DFT results

Q: What does r2SCAN+rVV10 give for an inhibitor layer of 1,2-ethanedithiol (bound by ethanedithiol → C2H5S2* + ½ H2) on bare tungsten(110) (1.48 nm² cell, 0.7 molecules per nm²)?
A: The work function is 3.96 eV.

Task: estimate the transition-state theory on r2SCAN+rVV10 result for the reaction [C4H9S]* + Mo(CO)6 → [C4H9S]Mo(CO)5* + CO at a full inhibitor layer of butanethiol (bound by BuSH → C4H9S* + ½ H2; 5.6 per nm²) on TiN (100), bare (1.78 nm² cell, gas at 10 Pa) (remark: not checked against measurements; from a constrained structure, not a true saddle; the reference layer relaxed to a lower form; with estimated vibrations).
Answer: log10 of the reaction probability per collision (250 °C) -51.8

Q: What does HSE06-D3(BJ)//r2SCAN+rVV10 give for the reaction MoO2Cl2 → MoO2Cl* + Cl* at a full inhibitor layer of aniline (bound by aniline → C6H6N* + H*; 1.7 per nm²), less one molecule per cell, on bare amorphous HfO2 (1.19 nm² cell) (remark: not checked against measurements; one patch of a glass that a learned potential made; the reference layer relaxed to a lower form)?
A: The reaction energy (from the separated reactants to the adsorbed products) is -3.01 eV.

Q: What does rev-vdW-DF2//r2SCAN+rVV10 give for tricarbonyl(trimethylenemethane)ruthenium adsorbed on a full inhibitor layer of phenol (bound by phenol → C6H5O* + ½ H2; 2.5 per nm²), less one molecule per cell, on bare ruthenium(0001) (1.57 nm² cell) (remark: not checked against measurements)?
A: The molecular adsorption energy (negative if bound) is -3.44 eV.

Q: What does transition-state theory on rev-vdW-DF2//r2SCAN+rVV10 give for the reaction [C6H6O3P]* + HfCl4 → Cl* + [C6H6O3P]HfCl3* at a full inhibitor layer of phenylphosphonic acid (bound by PhPO3H2 → PC6H6O3* + ½ H2; 4.7 per nm²) on bare copper(111) (1.48 nm² cell, gas at 10 Pa) (remark: not checked against measurements; a higher saddle may lie on the way; from a constrained structure, not a true saddle; includes a rearrangement of the surface; the product can fall back, so it assumes a further step that takes 1 s; with estimated vibrations)?
A: The log10 of the net rate per site in s⁻¹, ignoring competing reactions (150 °C) is -20.8, the log10 of the net rate per site in s⁻¹, ignoring competing reactions (250 °C) is -19.3 and the log10 of the net rate per site in s⁻¹, ignoring competing reactions (350 °C) is -18.3.

Task: estimate the transition-state theory on rev-vdW-DF2//r2SCAN+rVV10 result for the reaction [C4H9O3P]H* + Ru(EtCp)(dmpd) → [C4H9O3P]Ru(EtCp)* + Hdmpd (Ru(EtCp)(dmpd) = (2,4-dimethylpentadienyl)(ethylcyclopentadienyl)ruthenium) at a full inhibitor layer of butylphosphonic acid (bound by BuPO3H2 + OH* → PC4H10O3* + H2O; 3.4 per nm²) on amorphous SiO₂ with 4.1×10¹⁴ OH/cm² (1.45 nm² cell, gas at 10 Pa) (remark: not checked against measurements; a higher saddle may lie on the way; an unconfirmed saddle; one patch of a glass that a learned potential made; the separated products may be too high; the slab has a lower form; with estimated vibrations).
Answer: log10 of the net rate per site in s⁻¹, ignoring competing reactions (250 °C) -10.9 and log10 of the net rate per site in s⁻¹, ignoring competing reactions (350 °C) -9.3